Calculated properties

We ran PET-OMAD-S (machine-learned potential) on HfSn2NbS8 (space group C2/m) and found that its bulk modulus is 36 GPa.
When RaO (space group F-43m) is calculated with GAM, the bulk modulus is 42 GPa.